Simulation summary

orthorhombic SnNbSb [Fmmm, #69] | r2SCAN | magnetization M 0.00 μB/atom
tetragonal FeCs3O5 [I4/mcm, #140] | r2SCAN+U | theoretical density 4.46 g/cm3 | formation energy with respect to competing phases 103 meV/atom
monoclinic CuRbCl4 [C2/c, #15] | r2SCAN+rVV10 | theoretical density 3.15 g/cm3 | formation energy with respect to competing phases 28 meV/atom | cohesive energy (E_coh) 2.92 eV/atom
orthorhombic PdCoFe2N [Pmma, #51] | r2SCAN | magnetization M 1.56 μB/atom